First-principles data

m-HfO₂, interstitial tungsten atom, net spin 1 μB at charge +5 and 0 μB at charge +4 / HSE06 (remark: the spin is unsure; an unsure charge correction; the host also self-traps holes; such energies were too low in their lab check) / vertical luminescence energy for valence-band hole capture, initial defect charge +4 1.02 eV / E_abs for hole photoemission to the valence band from q = +5 (vertical) 2.70 eV